Simulation summary

Compound & System & Method & Remark & Result \\
\hline
free-standing (001) slab of tetragonal (P42/nmc) HfO2 with 6 cation layers & Miller indices referred to a 3.6 × 3.6 × 5.2 Å cell, 4 H2O adsorbed per 25 Å² surface cell on each side & one-shot HSE06 on r2SCAN+rVV10 orbitals and geometries & the same calculation in r2SCAN+rVV10 missed its lab check; the film left that phase as it relaxed, and what it became depends on the search & average adsorption energy E_ads per H2O molecule, referenced to the clean slab (negative if favourable) -0.929 eV \\
a free-standing (001) film of 6 cation layers cut from polar orthorhombic (Pca21) ZrO2 & polar axis c, in-plane lattice relaxed, with areas as cut, with 1 × (OH⁻ added on the positive face and H⁺ added on the negative face) per 27 Å² cell & HSE06 on r2SCAN+rVV10 geometries & not checked against measurements; rough, as the bare film leaves this phase & ΔE per surface charge pair added by H2O uptake, vs. the bare slab (negative if favorable) 1.236 eV \\
free-standing (112) slab of tetragonal (P42/nmc) Hf0.5Zr0.5O2 with 8 cation layers & indices based on a 3.6 × 3.6 × 5.2 Å unit cell, alternating Hf/Zr layers, 3 extra O (peroxo) per 37 Å² on each side & one-shot HSE06 on r2SCAN+rVV10 orbitals and geometries & not checked against measurements; it may have no barrier to the lower form; rough, as the bare film leaves this phase; only metastable & chemisorption energy per O from O2 as a peroxo species on the bare film (negative when favoured) 0.625 eV \\